Calculated properties

* CuAu-type GaInAs2, arsenic–gallium divacancy, In and Ga in alternate (001) planes (the real alloy is mostly random), charge 0, atom: In with 3 As at 2.58 to 2.59 Å, 3.1 Å from the defect: r2SCAN ΔSCF (remark: such values missed their lab check, which had only other elements; one k-point can split like atoms by about 0.3 eV) initial-state part of the In 3d shift (relative to the perfect crystal) 0.66 eV